WC predicts that Co7Au [#225] (in the Co7Cu lattice) has a calculated band gap of 0.00 eV.
HSE06 predicts that Li2CuAsS4 [#7] has a calculated band gap of 2.45 eV.
PET-OMat-S (machine-learned potential) gives CrTa2Se4 [#12] a Hill-averaged shear modulus GH of 44.36 GPa, a polycrystalline Young's modulus (Hill) of 109.5 GPa, a Poisson's ratio νH in the Hill approximation of 0.235, a longitudinal wave velocity of the polycrystalline aggregate of 3.818 km s⁻¹, a shear sound speed (polycrystalline) of 2.248 km s⁻¹ and an elastic Debye temperature θD of 274.5 K.
GFN1-xTB (tight binding) predicts that PtCu15 [#187] has an atomic volume of 14.1 Å³ per atom.
PBEsol gives YInOTe2 [#129] a lowest Γ-point phonon frequency excluding acoustic modes (imaginary reported as negative) of 24.72 1/cm.
HSEsol gives AlCl3 [#148] a calculated lowest direct band-gap energy E_dir of 6.794 eV.
r2SCAN gives Cr5Si [#164] an electronic density of states near the Fermi level (within about 0.2 eV) of 0.749 states/eV per atom.
r2SCAN gives Ta2NbWCo8 [#115] an atomic volume of 12.2 Å³ per atom.
r2SCAN predicts that Cs3SO4Br [#215] has a formation energy of -1.89 eV per atom.
r2SCAN gives L21 VFe2Al (-0.5% (001) biaxial strain) (remark: without LO-TO splitting) an ω_max(Γ) of 400 1/cm.
r2SCAN gives MgCdRh8Zn4Si2 [#139] (+4.5% [001]/[100] shear strain) an electronic density of states near the Fermi level (within about 0.4 eV) of 0.315 states/eV per atom, a strain energy per atom of 8.914 meV/atom and a tangential stress of 4.640 GPa.
HSE06 predicts that TaPd [#129] (+1.5% (001) biaxial strain) has an electronic density of states near the Fermi level (within about 0.2 eV) of 0.337 states/eV per atom and an average vF of 7.023 10⁵ m/s.
r2SCAN gives Ga2AlP2As [#139] (in the In2AlP2As lattice) an electronic density of states near the Fermi level (within about 0.2 eV) of 0.554 states/eV per atom.
HSE06 gives NiPtO4 [#164] a calculated lowest direct band-gap energy E_dir of 1.585 eV and a hole effective mass (harmonic mean over directions) of 2.167 m_0.
mBEEF gives 1T-Nb2CS2 (+1.5% [1-100]/[0001] shear strain) an electronic density of states near the Fermi level (within about 0.2 eV) of 0.292 states/eV per atom.
PBEsol predicts that VAg8 [I4/mmm] has a formation energy of 0.16 eV per atom.
HSE06 predicts that LaIrAg [Imma] has a lowest Γ-point phonon frequency excluding acoustic modes (imaginary reported as negative) of 30.57 1/cm.
PBEsol predicts that MgHg5SeTe5 [#156] (uniaxial strain ∥ [1-100]: -1.5%) has an atomic volume of 33.1 Å³ per atom.
PBEsol gives CaPdO3 [#186] a static εr of 17.2.
r2SCAN predicts that MnRh2In [#123] has a net spin moment of 1.16 μB per atom.
AM05 gives PbHg6Te7 [#160] (remark: doubtful: the gap is so narrow that the bands may be crossed or inverted) a calculated lowest direct band-gap energy E_dir of 0.029 eV.
sX-LDA predicts that TlCdCrCl6 [#149] has a calculated band gap of 2.70 eV.
r2SCAN gives Cs4Au2AsP [#38] (-2.4% [100] uniaxial strain, lateral dimensions fixed) a conduction-band effective mass of 0.39 m_0.
PET-OMat-S (machine-learned potential) predicts that ZrCd2 [#141] has a Hill-averaged shear modulus GH of 31.55 GPa, a polycrystalline Young's modulus (Hill) of 83.87 GPa, an elastic stiffness c11 of 104.5 GPa, an elastic stiffness c12 of 75.00 GPa, an elastic stiffness c13 of 69.00 GPa and an elastic stiffness c33 of 102.1 GPa.